| formula | space group | system | functional | remark | E_form [eV] |
|---|---|---|---|---|---|
| AlGa2In3As6 | Pmm2 | neutral V_Ga, 24-atom cell, from the pure elements | SevenNet-0 (machine-learned potential) | - | 2.01 |
| Mg2CdZnO4 | P4/mmm | neutral Mg vacancy (site 2 of 2), 32-atom cell, from the pure elements | HSE06 | doubtful: it includes the strain energy of another functional's geometry | 8.48 |